First-principles data

When unstrained YVO4 (I41/amd) is measured, the optical gap is 4.0 eV (absorption edge, approximate).
Task: estimate the r2SCAN result for scheelite-type YVO₄ (+1% [001] uniaxial strain).
Answer: theoretical electronic band gap 3.2 eV

Task: estimate the optB86b-vdW result for 1T-HfSe₂ [P-3m1] (sheared by +1.5% between the [1-100] and [0001] axes) (remark: without LO-TO splitting).
Answer: ω_max(Γ) 216 cm-1

Q: What does HSE06 give for Ag1 Cd1 Y2 [P4/mmm]?
A: The electronic density of states near the Fermi level (within about 0.2 eV) is 0.600 states/eV per atom and the Fermi-surface average of v_F is 5.096 10⁵ m/s.

Q: What does HSE06 give for stannite Ag₂ZnGeS₄?
A: The bulk modulus is 62 GPa.

Task: estimate the optB88-vdW result for As1 Ge1 V1 [I4mm].
Answer: atomic volume 16 Å3/atom

Task: estimate the r2SCAN result for Ge1 Mg2 [P4/nmm].
Answer: ρ(300 K) 42 μΩ·cm

Q: What does r2SCAN give for Sc3 Y1 Zn4 [P4/mmm]?
A: The electronic density of states near the Fermi level (within about 0.2 eV) is 0.833 states/eV per atom.

Task: estimate the GAM result for Hg3 Mg1 O4 [P-43m].
Answer: formation energy -0.6 eV per atom

Task: estimate the r2SCAN+D4 result for Ga1 Li1 S1 Se1 [I2₁2₁2₁].
Answer: atomic volume 21 Å3/atom

Q: What does HSEsol give for Be2ZnCdS4 [Pc]?
A: The min. optical phonon freq. at Γ (imag. as negative) is 68.62 cm-1.

Task: estimate the HSE06 result for Cd1 Mg1 S3 Sn1 [Cm].
Answer: length of lattice vector a 6.721 Å, b lattice parameter 3.881 Å, c-axis length 9.604 Å, crystallographic density D_x 4.661 g/cc, mean nearest-neighbour distance 2.713 Å and mean separation ⟨d⟩ between sulfur and its 6 closest neighbors 2.757 Å

Task: estimate the PBEsol result for Ti2VC3 [Immm].
Answer: electronic density of states near the Fermi level (within about 0.2 eV) 0.331 states/eV per atom, G_Hill 210.1 GPa, E_Hill 506.8 GPa, free-carrier plasma energy averaged over all directions 4.615 eV, ρ × λ (directional average) 11.49 10⁻¹⁶ Ω m² and Poisson's ratio (Hill) 0.206

Q: What does SCAN+rVV10 give for Nb1 W7 [P4/mmm] (remark: doubtful)?
A: The electronic density of states near the Fermi level (within about 0.2 eV) is 0.351 states/eV per atom.

Q: What does r2SCAN give for Cd2 Pb1 Rb2 Te4 [C2/m]?
A: The min. optical phonon freq. at Γ (imag. as negative) is 30.12 cm-1.

Task: estimate the HSE03 result for Ge1 Nb1 Pd1 [P-62m].
Answer: atomic volume 16 Å3/atom

Q: What does PBEsol give for TiPtGe [P63/mmc]?
A: The min. optical phonon freq. at Γ (imag. as negative) is -43.82 cm-1.